First-principles data

With DFT-LDA, we obtain for the (101) facet of ScV2Ga4 (space group I4/mmm, no. 139) (16.0 Å film) an average DOS within approximately ±0.2 eV of the Fermi level of 0.763 states/eV per atom.
Calculations on Mn2Co3Ge (space group P-3m1, no. 164) with GGA-PBEsol yield a length of lattice vector a of 3.989 Å, a unit-cell parameter c of 9.786 Å, a ρ of 8.847 g/cm3, a mean distance to the closest neighbouring atom of 2.437 Å and a closest atom–atom distance of 2.427 Å.
Calculations on a neutral indium vacancy defect (VIn) (next to 1 N and 3 P) in In4Al2N3P3 (space group Cm, no. 8) (36-atom cell) with r²SCAN yield an average DOS within approximately ±0.4 eV of the Fermi level of 0.098 states/eV per atom.
With GGA-PBEsol, we obtain for the (001) surface of orthorhombic SrSnO3 (space group Pnma) (5.7 Å film) a conduction band minimum below the vacuum level of 3.0 eV.
With r²SCAN, we obtain for InAl3B2P6 (space group P1, no. 1) a calculated widest DOS gap near the Fermi level EF of 0.812 eV and a calculated ε(lowest unoccupied) − ε(highest occupied) of 0.812 eV.
Calculations on the (11-20) surface of RbGaSbH (space group P3m1) (6.5 Å film) with HSE yield an IP of 4.1 eV.
Calculations on a neutral silicon vacancy defect (VSi) (site 2 of 3) in GeSi5 (space group P2/c, no. 13) (48-atom cell, Ge-rich) with GGA-PBEsol yield a formation energy E_f of 3.3 eV.
Calculations on BaSrZnAl (space group R3m, no. 160) with HSE yield an average DOS within approximately ±0.4 eV of the Fermi level of 0.793 states/eV per atom.